First-principles data

| Compound | Symmetry | System | Theory | Remark | Result | experimental value |
|---|---|---|---|---|---|---|
| trigonal SrB<sub>2</sub>O<sub>3</sub>F<sub>2</sub> | P321, trigonal | - | r2SCAN | - | formation energy per atom -3.2 eV/atom | - |
| fergusonite LuNbO<sub>4</sub> | C2/c, monoclinic | - | HSE06 | - | computed E<sub>gap</sub> 5.3 eV | - |
| rhombohedral CuFeO<sub>2</sub> | - | - | r2SCAN+U | - | formation energy per atom -1.3 eV/atom | formation enthalpy -512.9 kJ/mol (298 K) |
| Nd3AlBr3 | Pm-3m | (100) surface | r2SCAN | - | non-dissociative H<sub>2</sub> adsorption energy with the r2SCAN functional -0.27 eV | - |
| rhombohedral Zn<sub>15</sub>Hf<sub>16</sub>OsO<sub>48</sub> | R3, rhombohedral | (10-11)-oriented surface | r2SCAN | may be polar | surface energy σ 1.8 J/m² | - |
| orthorhombic SrB<sub>12</sub>O<sub>19</sub> | Pmn2<sub>1</sub>, orthorhombic | compare: mixture | LDA against the same mixture relaxed again | - | ΔE<sub>LDA</sub> vs. competing-phase mixture -30 meV per atom | - |
| orthorhombic Ca<sub>3</sub>Mo<sub>2</sub>O<sub>9</sub> | Pnma, orthorhombic | - | r2SCAN | - | volumetric mass density 2.97 g/cm3; formation energy with respect to competing phases 86 meV per atom; E<sub>coh</sub> per atom 5.81 eV/atom | - |
| Cu2Ta2W2O11Te2 | I4/mmm | - | r2SCAN | - | bulk elastic modulus 70 GPa | - |